Computed values

Formula, Space group, experiment, Method, Remark, Result
chalcopyrite magnesium silicon diphosphide, -, band gap = 2.03 eV (chalcopyrite), DD-r2SCANH, -, theoretical energy gap 2.23 eV
zirconium silver hydride ZrAgH, "P4/nmm, No. 129", -, r2SCAN, -, theoretical energy gap 0.00 eV
Ba6Ge4K2Te5(112) surface, "C2, No. 5", -, r2SCAN+rVV10, -, surface energy per unit area 0.44 J/m^2
Ta5CuAu4, Cmmm, -, PBEsol, -, net magnetic moment μ 0.00 Bohr magnetons per atom
Co5O8, P-3m1, -, r2SCAN+U+rVV10, the magnetic order is undecided, largest site-resolved magnetic moment 2.44 μ_B; μ_0M_s 0.16 T
lithium scandium hafnium sulfide LiScHf2S6, "P-31m, No. 162", -, HSE06, -, theoretical min. direct gap 2.83 eV; theoretical band gap in the presence of spin-orbit coupling 2.07 eV
Pb4Fe3O8Cl, P4/mbm, -, "r2SCAN+U, with faces that a learned potential relaxed and DFT didn't", -, E_form of a 5 nm particle from MLFF-relaxed slabs not re-relaxed in DFT -1.426 eV per atom
CdMgO12Pb2Te2, "P-3, No. 147", -, r2SCAN+rVV10, -, bulk modulus 118 GPa